Calculated properties

LDA run on Ga₂NP (R3m) finished: volume = 15.3 Å³/atom